Computed values

Task: estimate the TM result for Sr2UNiO6 (Fm-3m).
Answer: total magnetic moment per atom 0.20 μB/atom

Q: What does DFT-LDA give for Cd₂Pr (#191)?
A: The total magnetic moment per atom is 0.97 μB/atom.

Q: What does DFT-LDA give for the (110) surface of HfNbMn2 (Fm-3m) (8.7 Å film)?
A: The total magnetic moment per atom is 0.40 μB/atom.

Q: What does HSE06 hybrid DFT give for a (0 0 1)-oriented surface of VTi₂O₆ (#58) (thickness t = 12.4 Å)?
A: The total magnetic moment per atom is 0.11 μB/atom.

Q: What does PBEsol+SOC give for a (0 0 1)-oriented surface of copper(II) hexafluorozirconate (#12) (thickness t = 4.1 Å)?
A: The total magnetic moment per atom is 0.12 μB/atom.

Q: What does vdW-DF-C09 give for HfZrMoO6 (Cm)?
A: The total magnetic moment per atom is 0.22 μB/atom.

Task: estimate the HSE06 hybrid DFT result for InVTi (#107).
Answer: total magnetic moment per atom 0.61 μB/atom

Task: estimate the r2SCAN meta-GGA result for a (001) film of Fe5Co6Al (about 12 Å thick ({110} on the underlying cubic axes), with Cu for the outermost Co).
Answer: total magnetic moment per atom 1.75 μB/atom